Computed values

compound	space group	case	theory	remark	result
CuAl2	I4/mcm	Co on Al's site	optB86b-vdW on r2SCAN geometries	not checked against measurements	solution energy of Co relative to bulk Co and bulk Al 0.78 eV
Mo(CO)6 adsorbate on a hydroxylated monoclinic ZrO2(-111) surface with a bridging OH coverage of 4.5 per nm²	-	0.75 intact molecules per nm²	HSE06-D3//r2SCAN+rVV10	not checked against measurements	electronic adsorption energy ΔE_ads, exothermic negative -0.83 eV
zero-bias (short-circuit) wurtzite AlN(0001) capacitor with two LaO-terminated LaNiO3(001) contacts	-	monodomain film of 8 cation layers, LaNiO3 in the cubic perovskite structure strained to match it, abrupt interfaces	LDA on r2SCAN+rVV10 geometries	the same calculation in HSE06 missed its lab check; an electrode reconstructed; a band edge is near the Fermi level in r2SCAN+rVV10, so carriers may spill into the film	n-type SBH (polarization away from the interface) 4.11 eV; n-type Schottky barrier with polarisation pointing towards the interface 0.12 eV; hole barrier height for polarization directed away from the interface 0.05 eV; hole injection barrier at the electrode to which the polarization points 4.05 eV
substrate-free Hf0.5Zr0.5O2 film with a thickness of 5 cation layers, cut parallel to the (111) plane of the polar Pca21 crystal	-	P ∥ c, alt. Hf/Zr planes, Cl⁻ ads. on (+) face, H⁺ ads. on (−) face, 1 each per 45 Å²	r2SCAN+rVV10	not checked against measurements	avg. Cl bond length (Cl CN = 2, positive polar face) 2.70 angstrom; average Bader charge on Cl atoms bonded to 2 cations at the positively polarized surface -0.70 e; avg. O bond length (O CN = 2, positive polar face) 2.00 angstrom; average Bader charge on O atoms bonded to 2 cations at the positively polarized surface -1.25 e; avg. O bond length (O CN = 3, positive polar face) 2.17 angstrom; average Bader charge on O atoms bonded to 3 cations at the positively polarized surface -1.33 e